a rearranged form of fluorinated β-Ga2O3(010), with terminal F and bridging F, after adsorbing 4.4 HF per nm², 1.37 nm² cell | r²SCAN+rVV10 (remark: a rebuilt layer, which a real surface needn't reach; from a provisional projection) | mean H-O ICOHP for added hydrogen bonded to 1 O -8.76 eV | mean BO(H–O) by ICOBI, added H bonded to 1 O 0.71
isolated neutral K–W atom pair, spin treatment: unrestricted, state: lowest found | scalar-relativistic r²SCAN | net number of unpaired electrons at 0.3 Å 1 | net number of unpaired electrons at 0.35 Å 1 | net number of unpaired electrons at 0.4 Å 1 | net number of unpaired electrons at 0.45 Å 1 | net number of unpaired electrons at 0.5 Å 1 | net number of unpaired electrons at 0.6 Å 1
reaction SiH2OCH(CH2N(CH3)2)(CH3)* → dmap* + SiH2* on Ni/Si-terminated NiSi(010) (axes b < a < c), dmap: 1-dimethylamino-2-propoxide | r²SCAN+rVV10//rev-vdW-DF2 (remark: not checked against measurements) | surface reaction energy ΔE, each adsorbate in its own cell -0.85 eV
amorphous phase of In-Ga-Zn-O with 4:2:3 cation stoichiometry, Zn atom (bonded to 4 O; to 5 O without the defect; 2.22 Å from the defect) at an O vacancy (charge 0; the missing O was bonded to 2 In and 2 Zn; nearest metals In at 1.7 Å, In at 2.2 Å, Zn at 2.2 Å, Zn at 2.6 Å and In at 3.4 Å) | HSE06 on r²SCAN geometries (remark: such values missed their lab check; a learned potential made the glass; the sign means little, as η is near 1) | ⁶⁷Zn C_Q -11.3 MHz
the gas-phase reaction V(SiMe3)Cl3 → VCl3 + SiMe3 | ωB97M-V//PBE0-D3(BJ) (remark: not checked against measurements; unsure, as CCSD(T) disagrees) | bond dissociation enthalpy (BDE) at 298 K 165.1 kJ mol⁻¹ | Gibbs free energy of reaction at 298 K and 1 bar 114 kJ mol⁻¹ | Gibbs free energy of reaction at 500 K and 1 bar 77 kJ mol⁻¹ | Gibbs free energy of reaction at 700 K and 1 bar 40 kJ mol⁻¹
amorphous phase of In-Ga-Zn-O with 3:1:1 cation stoichiometry, O vacancy holding one H (charge 0; as H on metal; the missing O was bonded to 3 In and 1 Ga; nearest metals Ga at 1.6 Å, In at 2.3 Å, In at 2.5 Å, In at 3.6 Å and Ga at 3.8 Å) | HSE06 on r²SCAN geometries (remark: not checked against measurements; a learned potential made the glass; it may ionize in a larger cell; this form is never the stable one in HSE06) | rms width of the whole ESR spectrum from In, Ga and H hyperfine coupling 148.6 mT | standard deviation of the full EPR spectrum due to In, Ga and H hyperfine splittings excluding the largest-contributing nucleus 29.5 mT | spin participation ratio (as a fraction of a cell of about 170 atoms) 0.026
the gas-phase reaction Al(C2H5)2(hfac) → Al(C2H5)2 + hfac, hfac: hexafluoroacetylacetonate | a collision-limit estimate on PBE0-D3(BJ) with Lindemann falloff (remark: not checked against measurements) | log10 of the upper-bound first-order rate constant (s⁻¹) at 300 °C under 100 Pa of N2 -29.8
In11Sr3 (Immm), crystal structure from r²SCAN, cell edges a, b, c in order of increasing length | LAK + Boltzmann transport with a constant mean free path (remark: not checked against measurements) | [ρ(B) − ρ(0)]/ρ(0) (orbital, B ⊥ J, mean of three axes, Bλ = 100 T nm) 6.4 % | [ρ(B) − ρ(0)]/ρ(0) (orbital, B ⊥ J, mean of three axes, Bλ = 1000 T nm) 110 % | orbital LMR at B × MFP = 100 T nm (mean of three axes) 3.5 % | orbital LMR at B × MFP = 1000 T nm (mean of three axes) 42 %